free-standing (201) slab of antipolar orthorhombic (Pbca) Hf0.5Zr0.5O2 with 3 cation layers, indices defined for lattice constants 10.0, 5.2, 5.1 Å, hafnium and zirconium occupying alternate planes, nothing adsorbed by r²SCAN+rVV10 (remark: not checked against measurements; the film left that phase as it relaxed, and what it became depends on the search) -> cation layer 1 effective coordination number (layers numbered from the higher-vacuum-level side) 4.9, cation layer 2 effective coordination number (layers numbered from the higher-vacuum-level side) 6.3, cation layer 3 effective coordination number (layers numbered from the higher-vacuum-level side) 4.9
unsupported (010) nanosheet comprising 12 cationic layers of orthorhombic Pca21-HfO2, uncapped clean surfaces, c-axis polar by r²SCAN+rVV10 (remark: not checked against measurements) -> effective co-ordination number of cation layer 1, counting inwards from each face and averaging the two 5.4, effective co-ordination number of cation layer 2, counting inwards from each face and averaging the two 6.8, effective co-ordination number of cation layer 3, counting inwards from each face and averaging the two 6.9, effective co-ordination number of cation layer 4, counting inwards from each face and averaging the two 6.8, effective co-ordination number of cation layer 5, counting inwards from each face and averaging the two 6.8, effective co-ordination number of cation layer 6, counting inwards from each face and averaging the two 6.8
unsupported (001) nanosheet comprising 6 cationic layers of orthorhombic Pca21-ZrO2, polar axis c, with 1 × (3 O replaced by 2 N) on each face per 27 Å² cell, faces named by its polarization as cut by r²SCAN+rVV10 (remark: not checked against measurements; the film left that phase as it relaxed, and what it became depends on the search) -> effective coordination number in cation layer 1, counted from the positively polarized surface 5.0, effective coordination number in cation layer 2, counted from the positively polarized surface 6.1, effective coordination number in cation layer 3, counted from the positively polarized surface 6.7, effective coordination number in cation layer 4, counted from the positively polarized surface 6.7, effective coordination number in cation layer 5, counted from the positively polarized surface 6.3, effective coordination number in cation layer 6, counted from the positively polarized surface 4.9